Calculated properties

We ran r2SCAN+rVV10 on ScSb3STe5 in R3m and found that its mass density is 5.920 g/cm^3, its mean nearest-neighbor separation is 2.915 Å, its lattice constant a is 4.181 Å, its lattice parameter c is 60.03 Å and its average distance from the Sc site to its 6 nearest neighbors is 2.937 Å.

We ran PBEsol on intermetallic TaAuAl in I4mm and found that its Debye characteristic temperature from elastic data is 281.8 K.